Q: What does r2SCAN give for TaNbNi (P4/nmm)?
A: The optical reflectance for 589 nm light is 60.30 %, the n at 589 nm is 3.606, the k (589 nm) is 3.888, the n at 193 nm is 1.311 and the k (193 nm) is 2.915.

Q: What does N12-SX give for In4Ga2Te3Se3 (P3m1) (+2.4% biaxial strain in the (0001) plane)?
A: The calculated electronic band gap is 0.56 eV.

Q: What does PBEsol give for tetragonal Sr4Li3AgTe4F4 (I-42m) (-3% uniaxial strain along [110], other dimensions held) (remark: doubtful)?
A: The hole effective mass (harmonic mean over directions) is 0.501 m0.

Task: estimate the EAM (force field) result for cubic CuAg7 (Fm-3m) (+2% biaxial strain in the (100) plane, other dimensions held).
Answer: total energy per atom referenced to zero strain 9.122 meV per atom and mean in-plane stress σ∥ (positive = tensile) 4.211 GPa